First-principles data

AlN(0001) with 3/4 ML of F (1 ML = one per top-layer Al atom), surface Al atom (bonded to F and 3 N; 1.7 Å below the adsorbate-free surface's top heavy atom; one of 4 alike) beside reacted SiCl4 (split into Cl3Si (on F) and Cl (on Al)), adsorbate coverage of 1.00 per nm² by r2SCAN ΔSCF on r2SCAN+rVV10 geometries (remark: its lab check passed, but had no case like this; the slab has an unscreened polarization field; other products may be lower) => final-state (screening) part of the Al 2p3/2 shift (relative to the substrate's own line) 0.41 eV